DFT results

## C₂N₂S₂Se [#62]
DD-RSH-CAM results
calculated band gap: 4.40 eV

## CaZrSeO₆ [#149], +0.8% biaxial strain in the (11-20) plane
r2SCAN results
remark: doubtful
hole mass (harmonic mean over directions): 5.643 m_e